Calculated properties

| compound | method | remark | k_ex per path, adatom ↔ surface atom (T = 25 °C) [s⁻¹] | k_ex per path, adatom ↔ surface atom (T = 100 °C) [s⁻¹] | k_ex per path, adatom ↔ surface atom (T = 250 °C) [s⁻¹] | k_ex per path, adatom ↔ surface atom (T = 400 °C) [s⁻¹] |
|---|---|---|---|---|---|---|
| lone Co adatom on the Zn-alloyed Al(111) surface, with Zn in 25% of top-layer sites | transition-state theory on PBEsol with r2SCAN+rVV10's prefactor | not checked against measurements; a lower site may have been missed; the adatom is metastable, as it's lower once it enters or rearranges the surface; functionals disagree on its spin; the added element's arrangement is assumed; the prefactor is assumed, and may be tenfold off | 4.1e+07 | 4.2e+08 | 6e+09 | 2.6e+10 |